- MnAl3 (P42/mnm), (001) in-plane biaxial strain of +1.6%: BLYP magnetization M 0.24 Bohr magnetons per atom